Simulation summary

Task: estimate the vdW-DF-cx result for LaIrPtSi2 (P4/nmm).
Answer: DOS within ~0.2 eV of EF 0.344 states/eV per atom

Task: estimate the vdW-DF3-opt1 result for TiPdNi4 (F-43m).
Answer: DOS within ~0.4 eV of EF 1.099 states/eV per atom

Task: estimate the r²SCAN result for Pt2PdAl (P4/mbm).
Answer: unit-cell edge length a 5.363 Å and c-axis length 4.114 Å

Task: estimate the GGA-PBEsol result for the (10-11) face of Fe3GaAl (R-3m) (d_slab = 12.5 Å).
Answer: work function φ 4.37 eV